First-principles data

crystal, space group, case, method, remark, result, observed
MoNbP4Ta2, P3m1, +3% biaxial strain parallel to (0001), r2SCAN, -, DOS within ~0.2 eV of EF 0.270 states/eV per atom; energy relative to the unstrained structure 25.46 meV atom⁻¹; mean in-plane stress (negative in compression) 8.597 GPa, -
Cd2SSe, R-3m, -, PBEsol, doubtful, DOS within ~0.2 eV of EF 0.126 states/eV per atom, -
Co3Fe2Ga, P4/mmm, +1.5% biaxial strain parallel to (100), PBE, -, DOS within ~0.2 eV of EF 0.537 states/eV per atom; DOS spin polarization near EF -36.26 %; largest local magnetic moment (spin contribution) 2.685 Bohr magnetons, -
CuGa2N4Si, P-6m2, -, RPBE, -, DOS within ~0.2 eV of EF 0.174 states/eV per atom, -
CdLi3, Fm-3m, under uniaxial strain of -0.75% in the [111] direction, LDA, "doubtful: the k-mesh, or the interpolation on it, may be too coarse", DOS within ~0.2 eV of EF 0.445 states/eV per atom; average vF 7.756 10⁵ m/s, -
AlKO6Ru2, Imm2, +1% biaxial strain parallel to (001), WC, "doubtful: the average over energy may be far from the value at the Fermi level itself, and can even change the other way", DOS within ~0.2 eV of EF 0.615 states/eV per atom, -
alpha-Cr, -, -, r2SCAN, -, DOS within ~0.2 eV of EF 0.615 states/eV per atom; average vF 5.641 10⁵ m/s; modulus of rigidity (Hill average) 142.7 GPa; VRH-averaged elastic modulus E 367.1 GPa; elastic stiffness constant C11 570.1 GPa; elastic stiffness constant C12 145.1 GPa, "shear modulus = 117 GPa (bcc), Young's modulus = 279 GPa (300 K, bulk), C11 = 346 GPa (single crystal), C12 = 70.2 GPa (bcc, 300 K)"
SSeSn, P-6m2, using the MoSSe cell parameters, PBE, -, DOS within ~0.2 eV of EF 0.447 states/eV per atom, -
VHI, P63/mmc, -, AM05, -, DOS within ~0.2 eV of EF 1.243 states/eV per atom; DOS spin polarization near EF 100 %; largest local magnetic moment (spin contribution) 2.761 Bohr magnetons, -
Al3Sn, P63/mmc, on the lattice of Ti3Sn, LDA, -, DOS within ~0.2 eV of EF 0.433 states/eV per atom, -
Pd2Zn3, P4/mmm, -, WC, -, DOS within ~0.2 eV of EF 0.234 states/eV per atom, -
Ge2Ni3PdSi2, Pm, under uniaxial strain of +3% in the [001] direction, PBEsol, -, "DOS within ~0.2 eV of EF 0.322 states/eV per atom; energy relative to the unstrained structure 3.517 meV atom⁻¹; σ (uniaxial, tension positive) 3.017 GPa", -